Computed values

At the r²SCAN-D4//ωB97X-D3(BJ) level, the gas-phase dissociative electron attachment e⁻ + SiMe2F(NHSiMe3) → SiMeF(NHSiMe3) + CH3⁻ (remark: not checked against measurements) shows a minimum energy thermochemically required for the reaction at 0 K of 3.87 eV.

At the rev-vdW-DF2 level, the reaction RhCl(PF3)2* + Zn(C2H5)* → Rh(PF3)2* + Zn(C2H5)Cl* on Rh(111) (remark: this method missed its lab check; only an estimate, as no saddle converged; a reactant or product has no intact minimum) shows an Ea relative to separately adsorbed reactants of 0.56 eV.

At the DFT-r2SCAN level, an In atom (bonded to 4 O; to 5 O without the defect; 2.54 Å from the defect) at interstitial H (charge -1; as H on metal; nearest metals Ga at 1.6 Å, Ga at 2.3 Å, In at 2.5 Å, Ga at 3.0 Å and Ga at 3.2 Å) in amorphous InGaZnO4 (cooled at 270 K/ps) (remark: such values missed their lab check, which had only other elements; a learned potential made the glass; usually not the lowest form at this charge) shows a ¹¹⁵In quadrupolar coupling constant C_Q of 204 MHz and an asymmetry ηQ of the quadrupole coupling tensor of 0.76.

At the HSE06//r²SCAN+rVV10 level, the removal of one surface atom as ZrF4(g) on pristine monoclinic ZrO2(-111) slab after swapping 6.8 O atoms per nm² for 2 F atoms each (surface unit cell of 1.33 nm²) (remark: not checked against measurements; an upper bound) shows an E_removal (easiest site found, any ligands from the surface) of 2.32 eV.

According to transition-state theory on RPBE//r²SCAN+rVV10, the etch step CHF3(g) → CHF2 (on 1 O) + F (on 2 Zn) (CHF3 breaking its C-F bond) on bare WZ ZnO (10-10) surface (1.34 nm² supercell) (remark: not checked against measurements; a lower path may exist) has a log₁₀[r(1 Torr, 25 °C)/s⁻¹] for reaction from the gas phase (r per free site) of -34.2, a log₁₀[r(1 Torr, 250 °C)/s⁻¹] for reaction from the gas phase (r per free site) of -18.6 and a log₁₀[r(1 Torr, 600 °C)/s⁻¹] for reaction from the gas phase (r per free site) of -10.1.

According to DFT-HSE06, a near-interface dangling-bond defect on a Si atom bonded to three O atoms, in SiO2 on the polar (0001)/(000-1) surfaces of 4H-SiC (4.6 Å into the amorphous SiO2 from interface 1, the Si face, (0001), of 4H-SiC against SiO2, total charge 0, reaction: Si• + HF → Si-F + H) (remark: one path at one site in one model; the released atom ends up bonded, not free; an end point may not be fully relaxed; the reactants have a lower arrangement; not checked against measurements) has an energy of the reaction-path starting point relative to the neutral dangling bond and HF at infinite separation of -0.09 eV.

According to r²SCAN on r²SCAN+rVV10 geometries, a surface O atom (bonded to 3 Ti, and to In of the adsorbate; level with the adsorbate-free surface's top heavy atom) beside intact adsorbed InMe3 on fully oxygen-covered TiN(111), with the O adatoms extending the N sublattice and a third of them carrying H (at a coverage of 1.08/nm²) (remark: an idealized termination) has a ground-state QTAIM charge of O of -1.28 e and an O Bader charge (core-hole state, incl. hole charge) of -0.84 e.

According to PBEsol ΔSCF on r²SCAN+rVV10 geometries, an O atom (in a molecule with no bond to the surface; bonded to C; accepting 2 H bonds from O) of intact adsorbed MeCHO on amorphous SiO2 with a surface OH density of 4.1 nm⁻² (at a coverage of 0.69/nm²) (remark: its lab check passed, but had no case like this; one small patch, and a learned potential made the glass; the surface is metastable, as it has a lower form; at best metastable, as a reacted form is lower; less sure, as electrons probably drifted into a level that the hole pulls down) has an O 1s core-level binding energy (CLBE, from the surface's pre-adsorption vacuum level, aligned to one measured peak) of 539.09 eV and an O 1s relative binding energy (substrate line set to zero) of 0.93 eV.